Computed values

[r2SCAN+rVV10] platinum tin molybdenum sulfide PtSnMoS6 (P312), 2D form, 1 layer: calculated smallest direct gap = 0.550 eV
[hybrid DFT (HSE06)] (100)-oriented H1 K1 Se3 surface (P-1), 12.6 Å film: calculated smallest direct gap = 1.918 eV
[HSEsol] strontium tin telluride SrSn2Te3 (Immm), (100) facet, 9.1 Å film: calculated smallest direct gap = 1.407 eV
[rMS-RPBEl] silver mercury aluminum selenide AgHg2AlSe4 (I-42m), (100) facet, 15.0 Å film: calculated smallest direct gap = 0.961 eV